First-principles data

| formula | symmetry | method | computed semilocal surface band gap [eV] |
|---|---|---|---|
| Ag3AsSe4 | Pmn2_1, orthorhombic | a search for surface states (r2SCAN+rVV10) | 0.27 |